* Ti3GeO8 [No. 21]: DFT (r2SCAN) lattice thermal conductivity along the most conductive direction at 300 K (BTE, r2SCAN) 12.88 W/m-K
* Gd2S3-type Sc2O3: DFT (r2SCAN) lattice thermal conductivity along the most conductive direction at 300 K (BTE, r2SCAN) 6.40 W/m-K
* chalcopyrite ZnSiAs2: r2SCAN+rVV10 lattice thermal conductivity along the most conductive direction at 300 K (BTE, r2SCAN) 23.79 W/m-K
* RuAsP [No. 10]: r2SCAN+rVV10 lattice thermal conductivity along the most conductive direction at 300 K (BTE, r2SCAN) 36.82 W/m-K
* MnHfI6 [P-31c], temperature: 300: r2SCAN+rVV10 (remark: without scattering by spins) lattice thermal conductivity along the most conductive direction at 300 K (BTE, r2SCAN) 0.93 W/m-K, lattice contribution to the thermal conductivity at 300 K (directional average, single isotope per element, r2SCAN + BTE) 0.75 W/m-K, κ_L along a at 300 K (BTE, r2SCAN) 0.93 W/m-K, lattice contribution to the thermal conductivity along b at 300 K (Boltzmann transport, r2SCAN meta-GGA) 0.93 W/m-K, c-axis lattice thermal conductivity at 300 K from the Boltzmann transport equation with r2SCAN 0.41 W/m-K
* CaPbTeO6 [No. 149]: DFT (r2SCAN) lattice thermal conductivity along the most conductive direction at 300 K (BTE, r2SCAN) 6.53 W/m-K
* spinel ZnSc2S4: DFT (r2SCAN) lattice thermal conductivity along the most conductive direction at 300 K (BTE, r2SCAN) 9.07 W/m-K, r2SCAN isotope effect P = (κ_pure − κ_nat)/κ_nat on the lattice thermal conductivity at 300 K 0.79 %
* InGeSe3 [R-3], temperature: 300, grain: 20: r2SCAN+rVV10 lattice thermal conductivity along the most conductive direction at 300 K (BTE, r2SCAN) 4.68 W/m-K, lattice contribution to the thermal conductivity at 300 K (directional average, single isotope per element, r2SCAN + BTE) 3.56 W/m-K, 4-phonon to total scattering rate ratio for heat-carrying modes (phonon BTE, r2SCAN, 300 K) 6.0 %, phonon mean free path at 50% cumulative lattice thermal conductivity at 300 K (BTE, r2SCAN) 48.8 nm, κ_L along a at 300 K (BTE, r2SCAN) 4.68 W/m-K, lattice contribution to the thermal conductivity along b at 300 K (Boltzmann transport, r2SCAN meta-GGA) 4.68 W/m-K
* X2-Lu2SiO5 [C2/c]: DFT (r2SCAN) lattice thermal conductivity along the most conductive direction at 300 K (BTE, r2SCAN) 3.66 W/m-K
* BeGeAs2 [I-42d]: DFT (r2SCAN) lattice thermal conductivity along the most conductive direction at 300 K (BTE, r2SCAN) 46.46 W/m-K
* AgCdAlTe3 [No. 8]: DFT (r2SCAN) lattice thermal conductivity along the most conductive direction at 300 K (BTE, r2SCAN) 2.29 W/m-K
* Rb3BS3 [No. 14]: DFT (r2SCAN) lattice thermal conductivity along the most conductive direction at 300 K (BTE, r2SCAN) 0.55 W/m-K
* Ba4Bi2O [I4mm]: r2SCAN+rVV10 lattice thermal conductivity along the most conductive direction at 300 K (BTE, r2SCAN) 1.61 W/m-K
* wurtzite-derived Mg2SbN3: r2SCAN+rVV10 lattice thermal conductivity along the most conductive direction at 300 K (BTE, r2SCAN) 48.75 W/m-K
* β-ZnP2 [No. 14]: DFT (r2SCAN) lattice thermal conductivity along the most conductive direction at 300 K (BTE, r2SCAN) 20.44 W/m-K
* Rb2BaO2 [No. 60], temperature: 300: DFT (r2SCAN) lattice thermal conductivity along the most conductive direction at 300 K (BTE, r2SCAN) 0.98 W/m-K, lattice contribution to the thermal conductivity at 300 K (directional average, single isotope per element, r2SCAN + BTE) 0.87 W/m-K, 4-phonon to total scattering rate ratio for heat-carrying modes (phonon BTE, r2SCAN, 300 K) 14.2 %, phonon mean free path at 50% cumulative lattice thermal conductivity at 300 K (BTE, r2SCAN) 6.1 nm, κ_L along a at 300 K (BTE, r2SCAN) 0.74 W/m-K, lattice contribution to the thermal conductivity along b at 300 K (Boltzmann transport, r2SCAN meta-GGA) 0.88 W/m-K